DFT results

compound; symmetry; system; theory; remark; result
IrMoO5; Amm2; -; PBEsol+DMFT; -; "largest lasting moment of a d shell in the paramagnet 0.089 μB; largest instantaneous moment of a d shell 1.582 μB"
AgIn2AsTe2; I-4m2; -; r2SCAN meta-GGA; -; "shear modulus (Hill average) 17.20 GPa; Young's modulus (Hill average) 45.32 GPa; elastic constant C11 67.54 GPa; elastic constant C12 18.01 GPa; elastic constant C13 35.24 GPa; elastic constant C33 62.37 GPa"
Ti4GaSn; P-6m2; Ge substitutional on Ga, 1-in-6 replacement; r2SCAN meta-GGA; -; density of states within about 0.4 eV of the Fermi level 0.848 states/eV per atom
Hf2CrSi2; P4/mbm; (100) surface, 16.0 Å film; HSE06 hybrid DFT; doubtful: it includes the strain energy of another functional's geometry; surface energy 1.4 J/m²